Simulation summary

r²SCAN + Boltzmann transport gives IrO2 [P42/mnm] (remark: this method missed its lab check) a phonon-limited electrical resistivity along a at 295 K of 7.18 micro-ohm cm, an electrical resistivity due to phonon scattering at 295 K, current along c of 11.9 micro-ohm cm and a directionally averaged electron-phonon resistivity at 295 K of 8.27 micro-ohm cm. r²SCAN + Boltzmann transport predicts that D019 MoIr3 (remark: this method missed its lab check) has a phonon-limited electrical resistivity along a at 295 K of 14.9 micro-ohm cm, an electrical resistivity due to phonon scattering at 295 K, current along c of 14.3 micro-ohm cm and a directionally averaged electron-phonon resistivity at 295 K of 14.7 micro-ohm cm.